With DFT (r2SCAN), we obtain for Hf₆BC₅ in C2/m an atomic volume of 13 Å^3/atom.
With r²SCAN+rVV10, we obtain for KCu2Se2 in I4/mmm a formation energy from the elements of -0.6 eV per atom.
With r²SCAN+rVV10, we obtain for OsZrTe in F4̄3m a bulk elastic modulus of 166 GPa.
With r²SCAN+rVV10, we obtain for In₃TlP₄ in P4̄3m (temperature: 300) a c-axis phonon thermal conductivity κ_ph at room temperature (Boltzmann transport equation, r²SCAN meta-GGA) of 21.28 W m⁻¹ K⁻¹.
Calculations on LiGeAsO₅ in P1̄ (temperature: 300) with Boltzmann equation in PET-MAD, on a structure that the potential relaxed and DFT didn't yield a MLIP-BTE fraction of phonon thermal conductivity arising from intermode tunneling at room temperature of 2.22 %, a 4-phonon scattering normalised by total scattering for heat-transporting modes at room temperature (phonon Boltzmann equation, MLFF) of 3.3 %, a thermal-conductivity-weighted median phonon mean free path at room temperature from the BTE with a machine-learning interatomic potential of 78.2 nm, a lattice thermal conductivity κ_a at room temperature (Boltzmann transport, ML potential) of 26.58 W m⁻¹ K⁻¹, a BTE-calculated LTC along the b axis at room temperature using a machine-learning force field (MLFF) of 25.76 W m⁻¹ K⁻¹ and a c-axis lattice thermal conductivity at room temperature from the Boltzmann transport equation with a machine-learned potential of 15.17 W m⁻¹ K⁻¹.
With DFT (r2SCAN), we obtain for SnSb₄As₃ in R3m a crystallographic density D_x of 6.10 g/cm^3, an energy of cohesion of 2.74 eV per atom and a DOS at the Fermi level of 0.231 per eV per atom.
Calculations on TiHfScN₃ in P3m1 with DFT (r2SCAN) yield a shear elastic modulus of 178 GPa and a Young's modulus E of 432 GPa.
Calculations on Bi₂CdPt₂Y in I4̄2d (gap: HSE06) with Meep, on r²SCAN+rVV10 yield a mask's best-focus shift between two pitches of 8.7 nm and a contrast of the reticle's dense line/space pattern of 93.3 %.
Calculations on Cd₅Nb₃Ti₂ in Amm2 with DFT (r2SCAN) yield a largest site-resolved magnetic moment of 0.66 Bohr magnetons, a μ_0M_s of 0.00 T, an abs(P(E_F)) of 0.00 % and a FM stabilisation energy against the most favourable competing order of -12 meV per magnetic atom.
With DFT (PBEsol), we obtain for Ti₃MgN₄ in Pm3̄m (wavelength: 633, thickness: 10) a lowest plasma energy ħω_p over all polarisations of 5.69 eV, a ratio of the two largest principal plasma energies (smaller/larger) of 1, a width of the transparency window above the lowest plasmon of 0.00 eV, a R(633 nm) of 17 %, a −ε_1/ε_2 at 633 nm of 0.00 and a lightness index L* of 57.
With DFT (r2SCAN), we obtain for the (001) Te₂Se surface in P2₁2₁2 a surface energy of 0.1 J/m2.
With PBE0, we obtain for Cs₂Er₂WO₁₂As₂ in P2₁2₁2₁ (remark: 4f moments left out) a magnetic moment per atom of 0.0 μB/atom.
Calculations on TcMoNb₂B₆ in Amm2 with DFT (r2SCAN) yield a shear elastic modulus of 203 GPa and a Young's modulus E of 499 GPa.
Calculations on Ba₂GeTe in Cmcm with r²SCAN+rVV10 yield a magnetic moment per atom of 0.0 μB/atom.
Calculations on the (011) Ti₅Zr₃Bi₈O₂₈ surface in P1 with DFT (r2SCAN) yield a surface energy of 0.9 J/m2.
Calculations on Sr3V2WO9 in P4/mmm with DFT (r2SCAN) yield a magnetic moment per atom of 0.0 μB/atom.
With DFT (r2SCAN), we obtain for Ni₈Co in I4/mmm a formation energy from the elements of 0.0 eV per atom.
With DFT (r2SCAN), we obtain for Au₆Y₂Ca in I4/mmm an atomic volume of 21 Å^3/atom.
Calculations on SnMgAg₂S₄ in I4̄ with r²SCAN+rVV10 yield a crystallographic density D_x of 4.29 g/cm^3, a decomposition energy (negative if stable) of 28 meV/atom and an energy of cohesion of 3.64 eV per atom.
With DFT (r2SCAN), we obtain for RuTeSe in Pmn2₁ a crystallographic density D_x of 8.21 g/cm^3, a decomposition energy (negative if stable) of 24 meV/atom and an energy of cohesion of 4.14 eV per atom.
Calculations on Ba2Pd in I41/amd with DFT (r2SCAN) yield an atomic volume of 46 Å^3/atom.
With r²SCANh, we obtain for LaAgTi2O6 in R32 (remark: without LO-TO splitting) a maximum zone-center phonon frequency (no LO-TO splitting) of 834 cm^-1.
Calculations on double perovskite bismuth iron chromium oxide with r²SCAN+U yield a formation energy from the elements of -1.7 eV per atom.
Calculations on Bi₃SbS₆ in R3̄m with r²SCAN+rVV10 yield a magnetic moment per atom of 0.0 μB/atom.